LC-ωPBE-D3(BJ)/SMD//B3LYP-D4 run on reaction of the F⁻ anion with Si(OSiH3)2(OCH3)–OSiH3 (model compound for SiO2) that cleaves the Si–O linkage in water, associative pathway, 3 additional explicit waters, etchant concentration 1 mol/L (remark: this method missed its lab check) finished: largest free energy barrier at 25 °C measured from the reactants or any preceding minimum = 91.6 kJ mol⁻¹, lg(k/s⁻¹) per bond from Eyring theory at 25 °C and c(etchant) = 1 mol/L = -3.3
DFT-HSE06 run on Si₃≡C• defect near the nitrided SiO2/4H-SiC interface on the (0001) and (000-1) faces, 1.0 Å into the 4H-SiC from interface 2, the C face, (000-1), of 4H-SiC against nitrided SiO2 (remark: one site in one model; this method failed its lab check) finished: vertical transition level for charge 0 to -1 above the VBM of 4H-SiC = 2.37 eV, reorganisation energy released in charge state -1 after vertical charge transition from 0 = 0.66 eV, vertical transition level for charge -1 to 0 above the VBM of 4H-SiC = 1.05 eV, reorganisation energy released in charge state 0 after vertical charge transition from -1 = 0.66 eV, mass-weighted structural difference between the equilibrium geometries in charge states 0 and -1 = 1.7 amu^½ Å
r²SCAN+rVV10 run on 3.12 cat.% Al + 3.12 cat.% Gd co-doped tetragonal HfO2 (P42/nmc) with compensating O vacancies on 1.56% of O sites, zero external stress, random alloy modelled by one Hf30AlGdO63 SQS (remark: not checked against measurements; the tetragonal cell is distorted, and is tetragonal only on average) finished: short lattice constant of the pseudocubic cell = 5.064 angstrom, intermediate axis length of the pseudocubic unit cell = 5.071 angstrom, maximum pseudocubic lattice parameter = 5.185 angstrom
LAK run on O vacancy in TiN(001)/m-ZrO2(010)/TiN(001), monoclinic ZrO2 region, 6.5 Å away from the last atomic plane of the electrode at interface 2, bonded to 3×Zr, 9.2×10¹³ cm⁻² (remark: one site in one model; not checked against measurements) finished: ΔEf at the gate-electrode Fermi level, O2 molecules as reference = 6.19 eV, scavenging energy to move this site's O into the electrode (negative if favourable) (on an inner site of the electrode's N in its middle plane, which is pushed towards the interface or into it) = 7.83 eV, scavenging energy for moving this site's O into an existing N vacancy in the electrode (negative = favourable) = 1.72 eV, energy to move O from this site to the nearer interface (negative if favorable) = 0.43 eV
optB88-vdW//rev-vdW-DF2 run on reaction Ru(C6H6)(chd)(g) + 24 H2O(g) → Ru(s) + 12 CO2(g) + 31 H2(g), chd: 1,3-cyclohexadiene (remark: this method missed its lab check, putting depositions too far uphill) finished: reaction energy (electronic) = 8.73 eV, Gibbs reaction energy at 200 °C, all gases at 1 bar each = -5.87 eV, Gibbs reaction energy at 300 °C, all gases at 1 bar each = -7.77 eV, Gibbs reaction energy at 400 °C, all gases at 1 bar each = -9.77 eV
scalar-relativistic ωB97M-V run on an isolated pair of neutral S and Ru atoms, lowest electronic state found, head-on collision, by centre-of-mass energy (remark: not checked against measurements) finished: distance of closest approach r0 at E = 1000 eV = 0.544 angstrom, distance of closest approach r0 at E = 3000 eV = 0.3721 angstrom
rev-vdW-DF2 run on Mo(cyclo[C(CHCH3)CHCHCHCHCH])(PhEt) adsorbed on Mo(110), PhEt: ethylbenzene finished: Mo-H bond length of the adsorbed species = 2.07 angstrom
r²SCAN on r²SCAN+rVV10 geometries run on free-standing ZrO2 slab (parent phase: polar orthorhombic Pca21, orientation: (100), cation layers: 2), polar axis along c, 2 H2O adsorbed on each surface per 26 Å² cell (remark: the same calculation in r2SCAN+rVV10 missed its lab check) finished: E_surf (mean of both faces, relative to the crystal and free H2O at 0 K) = -0.13 J/m^2
ωB97M-V//ωB97X-D3(BJ) run on gaseous MoS⁻, sextet, anion of: molybdenum monosulfide (remark: the quartet is spin-contaminated, so the true gap may differ much) finished: Eel(quartet) − Eel(sextet) = 0.32 eV
r²SCAN+rVV10 run on bare α-Al2O3(0001), etch step *OH + *OH → *O + H2O(g) (H2O forming from OH and a neighbouring OH; once the site has reacted with 2 HF), 1.37 nm² cell (remark: not checked against measurements; the initial surface may have a lower form) finished: energy change of reaction through to fully separated products = 2.92 eV, surface reaction energy before product desorption = 1.52 eV
ωB97M-V/SMD//B3LYP-D4 run on fifth intermediate in the aqueous cleavage of the Si-N bond of Si(OSiH3)2(NH2)-NHSiH3 (a cluster model of silicon oxynitride) by F⁻, 3 further explicit waters, etchant at 1 mol/L, associative path; at this point: adduct finished: Si–N(leaving group) Wiberg bond index = 0.37, IAO-derived charge of the silicon center = 1.79 e, IAO charge q(N) of the leaving atom = -0.93 e, WBI(Si–F, new bond) = 0.47
DFT (LDA) run on zinc blende AlN with Ca on 16.7% of the cation sites and Hf on 16.7% of the cation sites, stress-free, one quasi-random Al32Ca8Hf8N48 cell (remark: not checked against measurements) finished: relative energy (wurtzite phase = 0) = 72.0 meV per formula unit
r²SCAN+rVV10 run on β-Si3N4(0001) with 6.0 NH2 and 6.0 NH per nm², band of the symmetric N-H stretch of weakly hydrogen-bonded NH2 bonded to Si (4 modes per cell) at the reacting site before the step N-MoF5* + N2H4 → N-MoF4(NHNH2)* + HF (earlier: MoF6 binds at N-H and loses F as HF; one surface proton had also moved), 1.5 nm² cell (remark: such values missed their lab check in r2SCAN+rVV10) finished: intensity-weighted mean harmonic frequency = 3519 cm^-1, harmonic wavenumber after deuteration (H → D) = 2545 cm^-1
r²SCAN ΔSCF run on InGaZnO4 in the amorphous phase, O atom (of those within 4 Å) whose 1s level changes most at an O vacancy (charge +2) (remark: not checked against measurements; a learned potential made the glass; some sites include a lasting rearrangement of the glass) finished: 1-sigma scatter of the oxygen 1s core-electron binding energy shift (ΔCEBE) across 64 sites = 0.38 eV
r²SCAN+rVV10//rev-vdW-DF2 run on surface reaction CHOH_ads → COH_ads + H_ads on single-crystal W(110) (remark: the same calculation in rev-vdW-DF2 missed its lab check) finished: forward barrier Ea,fwd, referenced to the adsorbed reactant = 0.15 eV
r²SCAN+rVV10//rev-vdW-DF2 run on surface reaction HCN_ads → CN_ads + H_ads on single-crystal Co(0001) (remark: the same calculation in rev-vdW-DF2 missed its lab check) finished: forward barrier Ea,fwd, referenced to the adsorbed reactant = 1.03 eV, transition-state energy relative to the gas-phase reactant = -1.05 eV